Calculated properties

PBEsol run on Ta2GeTe in Imm2, +3% biaxial strain in the (010) plane, other dimensions held finished: electronic density of states near the Fermi level (within about 0.2 eV) = 0.265 states/eV per atom, average vF = 3.754 10⁵ m/s, E(ε) − E(0) = 34.55 meV atom⁻¹, average in-plane stress (tensile positive) = 9.133 GPa